Simulation summary

[DFT (PBEsol)] LaCuTe (P-6m2): ΔH_f = -0.80 eV per atom
[DFT-LDA] In2AlGaSe4 (I-42m) (remark: doubtful: it includes the strain energy of another functional's geometry): ΔH_f = -0.57 eV per atom
[r2SCAN meta-GGA] Ge4S2SeTe (P4mm): ΔH_f = -0.09 eV per atom
[rev-vdW-DF2] Li2CaI4 (C2/m): ΔH_f = -1.66 eV per atom
[DFT (PBEsol)] MgCdZn3Se5 (Imm2): ΔH_f = -0.75 eV per atom
[vdW-DF3-opt2] AgSiP (R3m): ΔH_f = -0.03 eV per atom
[r2SCAN meta-GGA] Cs2TaNbO6 (Amm2) (remark: doubtful: it includes the strain energy of another functional's geometry): ΔH_f = -2.66 eV per atom
[r2SCAN meta-GGA] InAsO2 (R-3m): ΔH_f = -1.16 eV per atom
[r2SCAN meta-GGA] HgPb4S5 (R-3m): ΔH_f = -0.56 eV per atom
[PBEsol+D4] AgSbF4 (P4/mmm): ΔH_f = -1.77 eV per atom
[HSE06 hybrid DFT] CsLi2SeCl (I4mm): ΔH_f = -1.61 eV per atom
[MS1] Mo2RuAl3 (P6_3/mmc) (remark: doubtful: it includes the strain energy of another functional's geometry): ΔH_f = -0.31 eV per atom
[vdW-DF-cx] BiSF (P3m1): ΔH_f = -1.37 eV per atom
[DFT-LDA] Ba2Mg (I4/mmm) (remark: doubtful: it relaxed to a cell whose proportions differ from the given one's by over 8%): ΔH_f = -0.06 eV per atom
[DFT (PBEsol)] In3Al2NSb4 (R3m): ΔH_f = 0.04 eV per atom
[r2SCAN meta-GGA] SrAu3Ga2 (P6/mmm): ΔH_f = -0.49 eV per atom
[r2SCAN+rVV10] YSc3Al4Pb4 (Cm) (remark: doubtful: it includes the strain energy of another functional's geometry): ΔH_f = -0.30 eV per atom
[HSE06 hybrid DFT] CuAl (Amm2): ΔH_f = -0.05 eV per atom; vs experimental value: CuAl (C2/m): formation enthalpy = -9.8 kcal/mol (298 K)
[DFT (PBEsol)] ScTaO4 (I41/a): ΔH_f = -3.21 eV per atom
[DFT-LDA] YHfGa6 (P4/mmm): ΔH_f = -0.51 eV per atom
[PET-MAD-S 1.6+D3(BJ) (machine-learned potential)] Cd5ZnSe4Te2 (Cm): ΔH_f = -0.67 eV per atom
[RPA@r2SCAN] TaNbAl6 (P4/mmm): ΔH_f = 0.08 eV per atom
[AM05] BeSiSb2 (I-42d): ΔH_f = 0.11 eV per atom
[DFT-LDA] HgZn3S3Se (R3m) (remark: doubtful: it includes the strain energy of another functional's geometry): ΔH_f = -0.67 eV per atom